DFT results

The (11-20) surface of InGaAsSb [R3m] (8.5 Å film) was studied in LDA, where its average nearest-neighbor distance equals 2.538 Å, its z<sub>max</sub> − z<sub>min</sub> of the slab's atomic positions equals 7.577 Å and its closest atom–atom distance equals 2.438 Å.
PbCdTe2 [R-3m] was studied in AM05, where its average DOS within approximately ±0.2 eV of the Fermi level equals 0.120 states/eV per atom.
Within PBEsol, L10 PdAu [P4/mmm] is found to have a bulk modulus of 190 GPa.
Within PBEsol, the O<sub>i</sub>[0] defect in NbTa<sub>2</sub>N<sub>3</sub> [P-62c, hexagonal] (periodic cell with 36 atoms) is found to have an average DOS within approximately ±0.4 eV of the Fermi level of 0.108 states/eV per atom.
A 2D form of PdBr<sub>2</sub> [R-3m, rhombohedral] (number of layers: 1) was studied in LDA (remark: doubtful: it includes the strain energy of another functional's geometry), where its E<sub>f</sub> equals -0.37 eV per atom.
Within PET-MAD-S 1.6+D3(BJ) (machine-learned potential), a sheet of ScBi2SbTe6 [Cm] (2 layers) is found to have a cleavage energy of 0.35 J/m2.
a (110)-oriented TiZrC<sub>2</sub> surface [P4/mmm, tetragonal] (9.1 Å thick film) was studied in PBE, where its average DOS within approximately ±0.2 eV of the Fermi level equals 0.172 states/eV per atom.
Ge [I4/mmm] was studied in LDA, where its a-axis length equals 6.887 Å, its c equals 3.984 Å, its crystal density equals 5.105 g/cc, its average nearest-neighbor distance equals 2.427 Å and its d<sub>min</sub> (non-H atoms only) equals 2.427 Å. Experiment gives Ge (cubic, Fd-3m) a density of 5.323 g/cm³ (298 K).
Within LDA, a sheet of Ni2P2S3Te3 [Cm] (2 layers) is found to have an average DOS within approximately ±0.2 eV of the Fermi level of 0.410 states/eV per atom.
MgZnSc4O8 [F-43m] was studied in PBEsol, where its E<sub>f</sub> equals -3.19 eV per atom.
Within MACE-MPA-0 (machine-learned potential), a (001)-oriented tetragonal BaO<sub>2</sub> surface (10.1 Å thick film) is found to have a γ<sub>surf</sub> of 0.40 J/m2.
The H<sub>i</sub>[0] defect in Ti<sub>2</sub>ThO<sub>6</sub> [C2/c, monoclinic] (periodic cell with 36 atoms) was studied in PBEsol, where its net spin magnetic moment per cell equals 1 μB and its maximum local spin moment equals 0.182 μB.
Within PBEsol, InGaAlSb2As [C2] (remark: doubtful: the gap is so narrow that the bands may be inverted) is found to have a harmonic mean of the directional hole effective masses of 0.051 m_0.
Bi<sub>2</sub>ZrSr [R-3m, rhombohedral] was studied in optB88-vdW (remark: doubtful: it includes the strain energy of another functional's geometry), where its E<sub>f</sub> equals -0.63 eV per atom.
The (11-20) surface of SnSi2Ge3 [P3m1] (4.1 Å film, hydrogen-capped) was studied in PBEsol, where its slab thickness between the outermost non-H nuclei equals 2.203 Å and its d<sub>min</sub> (non-H atoms only) equals 2.387 Å.
SrBa<sub>3</sub>S<sub>6</sub> [Imm2, orthorhombic] was studied in PET-OMat-S+D3(BJ) (machine-learned potential) (remark: doubtful: the cell and its end members may not have kept one structure), where its Ba<sub>2</sub>S<sub>3</sub>–Sr<sub>2</sub>S<sub>3</sub> mixing energy (I41md endmembers as reference) equals 2.742 meV/atom.